1. tetragonal Au1 Rh1 Zr2 [P4/mmm, No. 123]: r²SCAN mean atomic volume 18.7 Å^3/atom
2. rhombohedral F12 Na1 Rb2 Rh3 [R-3m, No. 166]: r²SCAN distance between the nearest rhodium and fluorine atoms 1.96 Å, distance between the nearest sodium and fluorine atoms 2.25 Å, distance between the nearest rubidium and fluorine atoms 2.90 Å
3. Tl2CeAg2S4 [C2/m]: r2SCAN+rVV10 mean atomic volume 24.0 Å^3/atom
4. hexagonal Al5 Ba4 Ca1 Sn1 [P-6m2, No. 187]: r²SCAN D(E_F) with spin-orbit interaction 0.22 per eV per atom
5. orthorhombic Ag1 Br5 K2 Mg1 [Cmc2_1, No. 36]: r2SCAN+rVV10 electron m* (∥ a) 0.33 mₑ, electron effective mass along b 0.43 mₑ, m_e* along c 0.45 mₑ
6. tetragonal B2 Co1 Ru2 [P4/mbm, No. 127]: r²SCAN number of 3d electrons per cobalt atom in filled states 7.7, occupied Co 3d band centre relative to E_F -2.55 eV, number of 4d electrons per ruthenium atom in filled states 7.1, occupied Ru 4d band centre relative to E_F -3.67 eV, number of 2p electrons per boron atom in filled states 2.5, occupied B 2p band centre relative to E_F -5.34 eV
7. orthorhombic Al1 Ga2 Sc3 [Cmmm, No. 65]: r²SCAN interband imaginary permittivity ε″ at 3 eV 16, interband imaginary permittivity ε″ at 5 eV 7.6
8. tetragonal Ag2 B1 Ba1 Se4 [I-42m, No. 121]: r²SCAN silver 4d density of states at the Fermi energy per eV per silver atom 0.33, barium 5d density of states at the Fermi energy per eV per barium atom 0.086, boron 2p density of states at the Fermi energy per eV per boron atom 0.063, selenium 4p density of states at the Fermi energy per eV per selenium atom 0.69
9. rhombohedral Na2 O6 Po1 Zr1 [R-3, No. 148]: r2SCAN shifted to the HSE06 gap index of refraction at 589 nm for light polarized perpendicular to the c-axis 2.17, refractive index n_c at 589 nm 2.19
10. rhombohedral Pu3 S8 Sc1 Tl4 [R-3m, No. 166]: r2SCAN+rVV10 magnetic moment 0.00 Bohr magnetons per atom
11. monoclinic In1 Sb3 Se6 [P2_1/m, No. 11]: r2SCAN+rVV10 hole effective mass along the c axis 0.24 mₑ, m_h* along b 0.49 mₑ, hole effective mass along the a axis 2.5 mₑ
12. Sr3InSn3 [C2/m]: r²SCAN number of 5p electrons per tin atom in filled states 3.4, occupied Sn 5p band centre relative to E_F -2.18 eV
13. orthorhombic Ag5 Sb1 Se4 [Immm, No. 71]: HSE06 calculated E_g^dir 0.91 eV, bandgap calculated with spin–orbit coupling (SOC) 0.12 eV, calculated minimum vertical band gap in the presence of SOC 0.84 eV
14. monoclinic Al1 F6 In1 Sn1 [Cm, No. 8]: r2SCAN+rVV10 modulus of rigidity (G) 10.5 GPa, E 27.9 GPa, Poisson ratio (ν) 0.33, ρ 4.61 g/cc, bulk modulus (K) 21.9 GPa, universal anisotropy index (5G_V/G_R + K_V/K_R − 6) 6.7
15. rhombohedral Np3 Rb3 S8 Ti1 [R-3m, No. 166], 237Np Mössbauer resonance: r2SCAN+rVV10 Np IS vs. NpAl2 15 mm/s
16. monoclinic C14H12CdN4O5S2 [C2/c, No. 15]: r2SCAN+rVV10 distance between the nearest cadmium and nitrogen atoms 2.30 Å
17. tetragonal Ca1 Ga3 Pd4 Sr2 [P-4m2, No. 115]: r²SCAN (remark: metallic, and in good metals electrons carry most of the heat) Pugh's ductility index (B/G) 3.82, speed of sound (longitudinal) 3.79 km/s, transverse wave speed c_T 1.67 km/s, average sound velocity 1.88 km/s, Θ_D 202 K, minimum lattice thermal conductivity 0.51 W/mK
18. monoclinic Ru1 Sn1 Y4 [C2/c, No. 15]: r²SCAN distance between the nearest yttrium and ruthenium atoms 2.84 Å, distance between the nearest yttrium and tin atoms 3.20 Å
19. orthorhombic Ni1 Sn4 Sr1 [Cmcm, No. 63]: r²SCAN g(E_F) 0.49 per eV per atom
20. LaAgTe2 [P-421m]: r2SCAN+rVV10 mean Ag Bader volume 25.4 Å3, mean La Bader volume 22.9 Å3, mean Te Bader volume 41.8 Å3
21. triclinic As1 Br5 Cl6 [P-1, No. 2]: r2SCAN+rVV10 EFG tensor eigenvalue V_zz for As 8.54 ×10²¹ V/m², η of the EFG at As 0.22, absolute value of the nuclear quadrupole coupling constant of arsenic 64.2 MHz, max. NQR freq. (As) 32.4 MHz
22. Li4GdOsO6 [C2]: r²SCAN magnetic moment 0.00 Bohr magnetons per atom
23. monoclinic Al8 Au3 Y3 [C2/m, No. 12]: r²SCAN mean Y Bader volume 15.9 Å3, mean Au Bader volume 33.1 Å3, mean Al Bader volume 14.9 Å3
24. monoclinic C19H17ClO [P2_1, No. 4]: r2SCAN+rVV10 ΔE(VB1–VB2) 0.00 eV
25. orthorhombic Al5 Cu4 Sr2 [Fmmm, No. 69]: r²SCAN intensity reflection coefficient at 450 nm 56 %, intensity reflection coefficient at 550 nm 57 %, intensity reflection coefficient at 633 nm 60 %, intensity reflection coefficient at 650 nm 60 %
26. orthorhombic iron uranate [Pca2_1, No. 29]: HSE06 calculated E_g^dir 1.54 eV, bandgap calculated with spin–orbit coupling (SOC) 1.32 eV
27. rhombohedral As1 Au1 I6 Na2 [R3, No. 146]: r2SCAN+rVV10 distance between the nearest gold and iodine atoms 2.68 Å, distance between the nearest arsenic and iodine atoms 2.77 Å, distance between the nearest sodium and iodine atoms 3.13 Å
28. monoclinic Ag1 C2 Hg1 O6 [C2/c, No. 15]: r²SCAN mean Ag Bader volume 16.6 Å3, mean Hg Bader volume 18.6 Å3, mean C Bader volume 3.2 Å3, mean O Bader volume 13.3 Å3
29. trigonal C3 Ti1 Zr2 [P-3m1, No. 164]: r²SCAN absolute value of the nuclear quadrupole coupling constant of titanium 2.32 MHz, max. NQR freq. (Ti) 0.497 MHz
30. trigonal silver telluride [P-3m1, No. 164]: r2SCAN+rVV10 D(E_F) with spin-orbit interaction 0.003 per eV per atom
31. rhombohedral Mn7 V6 [R-3m, No. 166]: r²SCAN vanadium 3d density of states at the Fermi energy per eV per vanadium atom 0.77, manganese 3d density of states at the Fermi energy per eV per manganese atom 0.61
32. rhombohedral Ca1 H12 Sr6 [R-3, No. 148]: HSE06 calculated energy gap 0.00 eV